Simulation summary

Compound  Space group  Case  Theory  Remark  Result
Ge<sub>2</sub>NiPt  P2<sub>1</sub>/m  under biaxial strain of +1.5% in the (001) plane  optB88-vdW  -  density of electronic states g(E) within roughly 0.2 eV on either side of the Fermi level 0.371 states/eV per atom; ΔE vs. the undeformed cell 4.231 meV/atom; mean biaxial stress (tension positive) 2.916 GPa
ordered Sn<sub>0.5</sub>Ge<sub>0.5</sub>S<sub>1.5</sub>Se<sub>0.5</sub>  P1  under biaxial strain of +1.5% in the (001) plane  GGA-PBEsol  -  electron effective mass 0.30 m0
O<sub>6</sub>Sc<sub>2</sub>SnSr  R32  -  GGA-PBEsol  doubtful  hole conductivity effective mass (directional harmonic mean) 1.535 m0
FeS  -  atomically thin sheet, -0.75% in-plane uniaxial strain perpendicular to the shortest lattice vector  optB88-vdW  -  WF 4.90 eV
VTaC2  R-3m  +2% biaxial strain in the (10-10) plane  PET-OMAD-S (machine-learned potential)  -  ΔE vs. the undeformed cell 12.87 meV/atom; mean biaxial stress (tension positive) 10.47 GPa
AgAlS<sub>5</sub>Sb<sub>2</sub>  P3m1  -  rev-vdW-DF2  -  theoretical E<sub>gap</sub> 0.00 eV
PtS<sub>4</sub>Sn  P3m1  -  GGA-PBEsol  -  theoretical E<sub>gap</sub> 0.75 eV
C<sub>4</sub>Ta<sub>5</sub>Ti<sub>3</sub>  P3m1  uniaxial [0001] strain of -1.5%, laterally clamped  GGA-PBE  -  ΔE vs. the undeformed cell 3.800 meV/atom; uniaxial stress (tension positive) -6.381 GPa
Li<sub>16</sub>N<sub>8</sub>OTa<sub>2</sub>  R-3  -  GGA-PBE  -  hole conductivity effective mass (directional harmonic mean) 2.829 m0
Ba2Si3Ge  Imm2  +3% uniaxial strain along [010]  GGA-PBEsol  -  longest center-to-vertex distance in the Si coordination polyhedron 2.531 angstrom; mean transverse normal strain -0.832 %
In2GaAlS6  Cm  +2% biaxial strain in the (010) plane  HSE06@PBE  -  theoretical E<sub>gap</sub> 1.86 eV
Ca<sub>2</sub>N<sub>2</sub>Zn  I4/mmm  -  GGA-PBEsol  -  Hill shear modulus 48.14 GPa; VRH Young's modulus 122.1 GPa; elastic stiffness coefficient c<sub>11</sub> 160.1 GPa; elastic stiffness coefficient c<sub>12</sub> 35.37 GPa; elastic stiffness coefficient c<sub>13</sub> 43.87 GPa
ThPdSn  F-43m  -  GGA-PBEsol  -  softest optical mode frequency at q = 0 (negative if unstable) 133.9 1/cm
Ge<sub>3</sub>PbSi<sub>2</sub>  Cm  under biaxial strain of +2.25% in the (100) plane  GGA-PBE  -  V/N 26.0 Å³ per atom
Br<sub>4</sub>LiSc  Cmmm  -  r²SCAN  -  hole conductivity effective mass (directional harmonic mean) 1.279 m0
CoIrRuSi<sub>8</sub>Ti  Pmm2  in the RuCoIrNiSi<sub>8</sub> lattice  GGA-PBE  -  density of electronic states g(E) within roughly 0.4 eV on either side of the Fermi level 0.397 states/eV per atom